amorphous In-Ga-Zn oxide (In:Ga:Zn = 1:3:2), O atom (bonded to 1 In, 1 Ga and 1 Zn; 3.08 Å from the defect) at an O vacancy holding two H (charge +2; as one H on metal and a hydroxyl; the missing O was bonded to 2 Ga and 1 Zn; nearest metals Ga at 1.9 Å, Ga at 2.0 Å, Zn at 2.9 Å, Ga at 3.3 Å and Ga at 3.3 Å) | r²SCAN (remark: such values missed their lab check; a learned potential made the glass) | quadrupole coupling C_Q of ¹⁷O 5.11 MHz | field-gradient asymmetry η 0.68
amorphous InGaZnO4 cooled from the melt at 3 K/ps, O atom (of a hydroxyl; neighbours In at 2.11 Å (which has 6 O), In at 2.14 Å (6 O); H at 0.980 Å; 0.98 Å from the defect) at interstitial H (charge +1; as a hydroxyl; nearest metals In at 2.6 Å, Zn at 2.6 Å, In at 2.6 Å, Ga at 2.7 Å and Zn at 2.9 Å) | r²SCAN (remark: such values missed their lab check; a learned potential made the glass; includes a lasting rearrangement of the glass; the sign means little, as η is near 1) | quadrupole coupling C_Q of ¹⁷O 6.59 MHz | field-gradient asymmetry η 0.76
amorphous In-Zn mixed oxide with a molar In-to-Zn ratio of 5:1, O atom (bonded to 3 In; 3.81 Å from the defect) at interstitial H (charge +1; as a hydroxyl; nearest metals In at 2.5 Å, In at 2.6 Å, In at 2.7 Å, In at 2.9 Å and In at 3.0 Å) | r²SCAN (remark: such values missed their lab check; a learned potential made the glass) | quadrupole coupling C_Q of ¹⁷O 4.04 MHz | field-gradient asymmetry η 0.34
amorphous InGaZnO_x (In/Ga/Zn molar ratio 2/2/1), O atom (bonded to 1 In, 1 Ga and 1 Zn at 1.83 to 2.10 Å), defect-free, melt-quenched sample 8 | r²SCAN (remark: such values missed their lab check; a learned potential made the glass) | quadrupole coupling C_Q of ¹⁷O 4.15 MHz | field-gradient asymmetry η 0.23
amorphous Ga-Zn mixed oxide with a molar Ga-to-Zn ratio of 1:2, O atom (bonded to 1 Ga and 2 Zn; 2.95 Å from the defect) at interstitial H (charge -1; as H on metal; nearest metals Ga at 1.6 Å, Zn at 1.8 Å, Zn at 2.8 Å, Ga at 2.9 Å and Ga at 2.9 Å) | r²SCAN (remark: such values missed their lab check; a learned potential made the glass; usually not the lowest form at this charge; the sign means little, as η is near 1) | quadrupole coupling C_Q of ¹⁷O 4.21 MHz | field-gradient asymmetry η 0.98
amorphous InGaZnO_x (In/Ga/Zn molar ratio 3/2/1), O atom (bonded to 3 In and 1 Ga; 3.86 Å from the defect) at interstitial H (charge -1; as H on metal; nearest metals Zn at 1.8 Å, In at 1.9 Å, Ga at 2.9 Å, Zn at 3.1 Å and In at 3.1 Å) | HSE06 on r2SCAN geometries (remark: such values missed their lab check; a learned potential made the glass; usually not the lowest form at this charge) | quadrupole coupling C_Q of ¹⁷O 3.03 MHz
amorphous InGaZnO_x (In/Ga/Zn molar ratio 4/1/1), O atom (bonded to 3 In and 1 Ga at 2.06 to 2.38 Å), defect-free, melt-quenched sample 1 | r²SCAN (remark: such values missed their lab check; a learned potential made the glass) | quadrupole coupling C_Q of ¹⁷O 1.91 MHz | field-gradient asymmetry η 0.82
amorphous InGaZnO_x (In/Ga/Zn molar ratio 2/1/1), O atom (bonded to 2 In and 2 Zn; 3.79 Å from the defect) at interstitial H (charge -1; as H on metal; nearest metals In at 1.8 Å, Zn at 1.9 Å, Zn at 1.9 Å, Zn at 2.3 Å and Ga at 3.2 Å) | HSE06 on r2SCAN geometries (remark: such values missed their lab check; a learned potential made the glass; usually not the lowest form at this charge) | quadrupole coupling C_Q of ¹⁷O 1.72 MHz
amorphous In-Zn mixed oxide with a molar In-to-Zn ratio of 1:1, O atom (bonded to 3 In and 1 Zn at 2.11 to 2.45 Å), defect-free, melt-quenched sample 2 | r²SCAN (remark: such values missed their lab check; a learned potential made the glass; the sign means little, as η is near 1) | quadrupole coupling C_Q of ¹⁷O 3.38 MHz | field-gradient asymmetry η 0.90
amorphous Ga-Zn mixed oxide with a molar Ga-to-Zn ratio of 5:1, O atom (neighbours Ga at 1.88 Å (which has 4 O), Ga at 1.92 Å (5 O), Zn at 1.93 Å (5 O); 2.4 Å from the defect) at interstitial H (charge -1; as H on metal; nearest metals Ga at 1.7 Å, Ga at 2.0 Å, Ga at 2.5 Å, Zn at 2.9 Å and Ga at 3.1 Å) | LAK on r2SCAN geometries (remark: such values missed their lab check; a learned potential made the glass; usually not the lowest form at this charge) | quadrupole coupling C_Q of ¹⁷O 4.50 MHz | field-gradient asymmetry η 0.03
amorphous InGaZnO_x (In/Ga/Zn molar ratio 1/2/1), O atom (bonded to 3 Ga; 3.09 Å from the defect) at an O vacancy holding one H (charge +1; as H on metal; the missing O was bonded to 1 In, 2 Ga and 1 Zn; nearest metals Ga at 1.8 Å, In at 2.0 Å, Ga at 2.5 Å, Zn at 2.6 Å and Ga at 3.7 Å) | LAK on r2SCAN geometries (remark: such values missed their lab check; a learned potential made the glass) | quadrupole coupling C_Q of ¹⁷O 5.02 MHz
amorphous In2O3, O atom (bonded to 4 In; to 3 In without the defect; 2.83 Å from the defect) at an O vacancy holding one H (charge -1; as H on metal; the missing O was bonded to 3 In; nearest metals In at 2.1 Å, In at 2.4 Å, In at 2.5 Å, In at 3.2 Å and In at 3.6 Å) | r²SCAN (remark: such values missed their lab check; a learned potential made the glass; it may ionize in a larger cell; metals trap two of the electrons, and in HSE06 such forms are almost never as stable as charge +1; includes a lasting rearrangement of the glass) | quadrupole coupling C_Q of ¹⁷O 3.38 MHz | field-gradient asymmetry η 0.57
amorphous InGaZnO_x (In/Ga/Zn molar ratio 5/1/6), O atom (bonded to 1 In and 2 Ga at 1.85 to 2.17 Å), defect-free, melt-quenched sample 3 | LAK on r2SCAN geometries (remark: such values missed their lab check; a learned potential made the glass) | quadrupole coupling C_Q of ¹⁷O 5.34 MHz
amorphous InGaZnO_x (In/Ga/Zn molar ratio 3/1/2), O atom (bonded to 3 In; 3.55 Å from the defect) at an O vacancy (charge 0; the missing O was bonded to 2 In and 1 Ga; nearest metals In at 1.7 Å, In at 2.3 Å, Ga at 2.4 Å, Ga at 3.1 Å and Zn at 3.5 Å) | HSE06 on r2SCAN geometries (remark: such values missed their lab check; a learned potential made the glass; it may ionize in a larger cell) | quadrupole coupling C_Q of ¹⁷O 6.31 MHz
amorphous InGaZnO_x (In/Ga/Zn molar ratio 1/3/6), O atom (bonded to 2 In and 2 Zn; 2.82 Å from the defect) at interstitial H (charge +1; as a hydroxyl; nearest metals Zn at 2.4 Å, Zn at 2.5 Å, Zn at 2.6 Å, Zn at 2.8 Å and Zn at 2.9 Å) | HSE06 on r2SCAN geometries (remark: such values missed their lab check; a learned potential made the glass; includes a lasting rearrangement of the glass) | quadrupole coupling C_Q of ¹⁷O 2.83 MHz
amorphous InGaZnO_x (In/Ga/Zn molar ratio 10/1/1), O atom (bonded to 3 In; 2.86 Å from the defect) at an O vacancy holding one H (charge -1; as H on metal; the missing O was bonded to 3 In; nearest metals In at 2.1 Å, In at 2.2 Å, In at 2.4 Å, Ga at 2.9 Å and In at 3.5 Å) | HSE06 on r2SCAN geometries (remark: such values missed their lab check; a learned potential made the glass; it may ionize in a larger cell; metals trap two of the electrons, and in HSE06 such forms are almost never as stable as charge +1; includes a lasting rearrangement of the glass) | quadrupole coupling C_Q of ¹⁷O 6.25 MHz
amorphous In-Ga-Zn oxide (In:Ga:Zn = 5:1:3), O atom (bonded to 2 In and 3 Zn; 3.15 Å from the defect) at interstitial H (charge -1; as H on metal; nearest metals Zn at 1.7 Å, In at 1.9 Å, In at 2.9 Å, Zn at 3.1 Å and In at 3.5 Å) | LAK on r2SCAN geometries (remark: such values missed their lab check; a learned potential made the glass; usually not the lowest form at this charge; includes a lasting rearrangement of the glass) | quadrupole coupling C_Q of ¹⁷O 1.80 MHz
amorphous InGaZnO_x (In/Ga/Zn molar ratio 1/1/4), O atom (bonded to 2 Ga and 1 Zn; 2.61 Å from the defect) at interstitial H (charge -1; as H on metal; nearest metals Ga at 1.6 Å, Zn at 2.6 Å, Zn at 2.9 Å, Zn at 3.0 Å and Zn at 3.0 Å) | HSE06 on r2SCAN geometries (remark: such values missed their lab check; a learned potential made the glass; usually not the lowest form at this charge) | quadrupole coupling C_Q of ¹⁷O 6.20 MHz
amorphous In-Ga oxide (In:Ga = 1:1), O atom (bonded to 2 In and 1 Ga; 3.19 Å from the defect) at an O vacancy (charge +2; the missing O was bonded to 2 In and 1 Ga; nearest metals In at 2.2 Å, In at 2.2 Å, Ga at 2.3 Å, Ga at 3.5 Å and Ga at 3.5 Å) | HSE06 on r2SCAN geometries (remark: such values missed their lab check; a learned potential made the glass) | quadrupole coupling C_Q of ¹⁷O 5.89 MHz
amorphous InGaZnO_x (In/Ga/Zn molar ratio 3/1/1), O atom (bonded to 1 In, 1 Ga and 2 Zn; 2.74 Å from the defect) at interstitial H (charge -1; as H on metal; nearest metals In at 1.9 Å, In at 1.9 Å, Ga at 2.7 Å, Zn at 3.0 Å and Zn at 3.0 Å) | HSE06 on r2SCAN geometries (remark: such values missed their lab check; a learned potential made the glass; usually not the lowest form at this charge; includes a lasting rearrangement of the glass) | quadrupole coupling C_Q of ¹⁷O -2.32 MHz
amorphous InGaZnO_x (In/Ga/Zn molar ratio 2/3/1), O atom (bonded to 1 In and 2 Ga at 1.81 to 2.12 Å), defect-free, melt-quenched sample 1 | HSE06 on r2SCAN geometries (remark: such values missed their lab check; a learned potential made the glass) | quadrupole coupling C_Q of ¹⁷O 5.23 MHz
amorphous InGaZnO_x (In/Ga/Zn molar ratio 1/4/1), O atom (bonded to 2 Ga and 1 Zn; 2.85 Å from the defect) at an O vacancy holding two H (charge 0; as two H on metals; the missing O was bonded to 3 Ga; nearest metals Ga at 1.8 Å, Ga at 2.0 Å, Ga at 2.4 Å, Ga at 2.8 Å and Zn at 3.2 Å) | HSE06 on r2SCAN geometries (remark: such values missed their lab check; a learned potential made the glass) | quadrupole coupling C_Q of ¹⁷O 5.19 MHz
amorphous Ga2O3 (a-Ga2O3), O atom (bonded to 3 Ga; 3.91 Å from the defect) at an O vacancy (charge 0; the missing O was bonded to 3 Ga; nearest metals Ga at 1.3 Å, Ga at 1.7 Å, Ga at 2.4 Å, Ga at 3.3 Å and Ga at 3.7 Å) | r²SCAN (remark: such values missed their lab check; a learned potential made the glass) | quadrupole coupling C_Q of ¹⁷O 7.14 MHz | field-gradient asymmetry η 0.17
amorphous InGaZnO_x (In/Ga/Zn molar ratio 4/2/3), O atom (bonded to 2 In and 1 Ga; 4.00 Å from the defect) at interstitial H (charge -1; as H on metal; nearest metals Zn at 1.8 Å, In at 1.9 Å, Zn at 3.0 Å, Zn at 3.1 Å and In at 3.2 Å) | HSE06 on r2SCAN geometries (remark: such values missed their lab check; a learned potential made the glass; usually not the lowest form at this charge) | quadrupole coupling C_Q of ¹⁷O 3.84 MHz
amorphous InGaZnO_x (In/Ga/Zn molar ratio 2/1/2), O atom (neighbours Ga at 1.80 Å (which has 4 O), Ga at 1.89 Å (3 O), Zn at 1.95 Å (5 O); 3.0 Å from the defect) at an O vacancy holding one H (charge -1; as H on metal; the missing O was bonded to 1 In, 1 Ga and 2 Zn; nearest metals Ga at 1.5 Å, In at 1.9 Å, Zn at 2.2 Å, In at 3.0 Å and In at 3.6 Å) | HSE06 on r2SCAN geometries (remark: such values missed their lab check; a learned potential made the glass; metals trap two of the electrons, and in HSE06 such forms are almost never as stable as charge +1) | quadrupole coupling C_Q of ¹⁷O 5.05 MHz | field-gradient asymmetry η 0.47
amorphous In-Zn oxide (In:Zn = 1:2), O atom (bonded to 1 In and 3 Zn; 2.90 Å from the defect) at an O vacancy (charge 0; the missing O was bonded to 2 In and 2 Zn; nearest metals Zn at 1.7 Å, In at 1.8 Å, In at 2.1 Å, Zn at 2.9 Å and Zn at 3.5 Å) | LAK on r2SCAN geometries (remark: such values missed their lab check; a learned potential made the glass; it may ionize in a larger cell; the sign means little, as η is near 1) | quadrupole coupling C_Q of ¹⁷O 2.62 MHz